{"compound": "amorphous ZrSiO4", "system": "one H2O molecule, at one cell's lowest site, centred 2.42 Å from the nearest atom of the undisturbed glass, closest contact H to O 1.60 Å, at rest", "method": "r²SCAN+rVV10", "remark": "a learned potential made the glass; bonds of the glass change; for the intact gas, which may also react with the glass", "net Bader charge on the molecule [e]": 0.01, "internuclear distance of the longest bond in the molecule [Å]": 1.007, "greatest distance moved by any atom of the glass [Å]": 0.71, "glass-network distortion energy ΔE_dist [eV]": 0.58, "residual deformation energy of the host after guest removal [eV]": 0.04}